First-principles data

When the (111) surface of C (Fd-3m) (12.3 Å film, hydrogen-capped) is calculated with PBEsol, the ionization energy is 3.55 eV.

When ordered SrTe₀.₂₅Se₀.₇₅ (#221) is calculated with PBEsol, the volume is 31.5 Å³/atom.